With HSE, we obtain for the (110) surface plane of Ti$_{2}$WAl (Fm-3m) (11.1 Å thin film) a calculated band-gap energy of 0.0 eV.
With HSE, we obtain for the (001) surface plane of strontium metavanadate (SrV$_{2}$O$_{6}$) (C2/c) (5.6 Å thin film) a calculated band-gap energy of 4.3 eV.